When an oxygen vacancy (V_O) in the vicinity of the β-Ga₂O₃(2̄01)/amorphous Al₂O₃ interface (site with 3 Ga nearest neighbours, 1.1 Å into β-Ga₂O₃ from interface 1) is calculated with HISS (remark: one site in one model; a metastable level in HSE06; the same calculation in HSE06 missed its lab check), the thermodynamic transition level ε(+1/0) relative to the β-Ga₂O₃ VBM is 2.71 eV.